orthorhombic O₄VW(010) (space group Cmmm), 3.4 Å film / PBE / surface energy 0.79 J/m²
tetragonal C₃HfTa₂(001) (space group I4/mmm), 6.7 Å film / PBE (remark: doubtful: it includes the strain energy of another functional's geometry) / surface energy 1.70 J/m²
GeSiCSn (space group P3m1), (11-20) surface, 7.5 Å film / PBE / surface energy 0.78 J/m²
RbBr (space group Pm-3m), (110) surface, 16.8 Å film / PET-MAD-S 1.6 (machine-learned potential) / surface energy 0.19 J/m²
rock salt BaO(001) (space group Fm3̄m), 16.8 Å film / LAK (remark: doubtful: it includes the strain energy of another functional's geometry) / surface energy 0.39 J/m²
beta-NaS(112̄0), 11.3 Å film / SevenNet-l3i5 (machine-learned potential) / surface energy 0.36 J/m²
trigonal AlGa₂InSb₄(112̄0) (space group P3m1), 8.8 Å film / PET-MAD-S 1.6+D3(BJ) (machine-learned potential) / surface energy 0.61 J/m²
natroxalate (CNaO₂), (001) slab, 20.8 Å film / PBEsol / surface energy 1.76 J/m²
beta-N₄Si₃(0001), 5.9 Å film / WC (remark: doubtful: it includes the strain energy of another functional's geometry) / surface energy 2.89 J/m²; vs lab value: N4Si3 (phase not stated): mean surface energy = 1.8 J/m² (clean powder)
hexagonal HfN₂Ta(112̄0) (space group P6̄m2), 4.5 Å film / LDA (remark: doubtful: it includes the strain energy of another functional's geometry) / surface energy 3.10 J/m²
tetragonal NbS₂(100) (space group P4₂/mnm), 9.0 Å film / PET-OMAD-S (machine-learned potential) / surface energy 0.57 J/m²
orthorhombic InSb(100) (space group Imm2), 14.0 Å film / SevenNet-0 (machine-learned potential) / surface energy 0.20 J/m²
orthorhombic AsIn₃PSb(100) (space group Imm2), 10.9 Å film / PBE (remark: doubtful: it includes the strain energy of another functional's geometry) / surface energy 0.43 J/m²
bcc Fe(111) (space group Im3̄m), 4.9 Å film / LDA (remark: doubtful: it includes the strain energy of another functional's geometry) / surface energy 3.64 J/m²; vs lab value: Fe (δ, Im-3m): mean surface energy = 1.91 J/m² (at melting point, in argon, zero creep)
2H-Ag(0001), 7.2 Å film / PET-OMat-S (machine-learned potential) / surface energy 0.72 J/m²; vs lab value: Ag (Fm-3m): mean surface energy = 1.12 J/m² (solid at melting point)
hexagonal FeLa₂O₆Sc(112̄0) (space group P6̄m2), 5.7 Å film / PET-OMat-S (machine-learned potential) (remark: not the ground state) / surface energy 0.76 J/m²
orthorhombic NiPtSi₂Ti₂(100) (space group Pmn2₁), 3.7 Å film / r2SCAN+rVV10 (remark: doubtful: it includes the strain energy of another functional's geometry) / surface energy 2.58 J/m²
gamma-NOTa(100), 12.4 Å film / PET-OMat-S (machine-learned potential) / surface energy 1.02 J/m²
wurtzite InN(112̄0) (space group P6₃mc), 7.2 Å film / PBE / surface energy 1.24 J/m²
monoclinic GaInN₄Sc₂(010) (space group P2₁/m), 6.3 Å film / r2SCAN (remark: doubtful: it includes the strain energy of another functional's geometry) / surface energy 2.10 J/m²
tetragonal AgTi₂(001) (space group I4/mmm), 18.1 Å film / WC (remark: doubtful: it includes the strain energy of another functional's geometry) / surface energy 3.10 J/m²
GeBiTe2 (space group P2/m), (110) surface, 9.2 Å film / PBEsol / surface energy 0.24 J/m²
tetragonal As₂CoLi₂Mn(001) (space group P4̄m2), 6.2 Å film / PET-OMat-S (machine-learned potential) / surface energy 0.29 J/m²
rhombohedral Ba₂Pt₃Sb₃Sr(101̄0) (space group R32), 4.5 Å film / PBEsol / surface energy 0.63 J/m²